First-principles data

crystal	system	functional	remark	quadrupole coupling C_Q of ¹⁷O [MHz]
amorphous multicomponent oxide with In, Ga and Zn cations in a mole ratio of 3:1:2	O atom (bonded to 3 In and 1 Zn at 2.11 to 2.23 Å), defect-free, quenched sample 3	LAK on r²SCAN geometries	such values missed their lab check; a learned potential made the glass	2.33